DFT results

When monoclinic Er₂NCl₃ (space group No. 12) is calculated with r2SCAN+rVV10, the density of states effective mass for electrons is 1.5 m_e, the electron effective density of states (Nc) at 300 K is 4.8e+19 per cm³, the energy separation to the next conduction band is 1.45 eV, the hole effective mass is 2.4 m_e, the m*_DOS,h is 8.0 m_e and the 300 K effective density of valence-band states NV is 5.6e+20 per cm³. We ran r2SCAN+rVV10 on Ge2BrCl3 (space group C2/m) and found that its conduction-band effective mass along b is 0.32 m_e, its effective mass mn* for electrons 9° away from [101] is 0.54 m_e and its effective mass mn* for electrons 13° away from [101̄] is 2.0 m_e. We ran r2SCAN on monoclinic TiCoP (space group No. 11) and found that its atomic volume is 12.0 Å³ per atom. We ran r2SCAN on orthorhombic AgCuSe (space group No. 62) and found that its hole eff. mass (b direction) is 0.32 m_e, its hole eff. mass (c direction) is 0.86 m_e and its a-axis hole effective mass is 15 m_e.